DFT (r2SCAN) predicts that Al on La's site in cubic La2O3 (space group Ia-3) (on the 24d site with 6 O neighbours at a mean 2.45 Å) has a d_NN(Al–O) at q = -2 of 1.84 Å and an Al off-site displacement, q = -2 of 1.33 Å.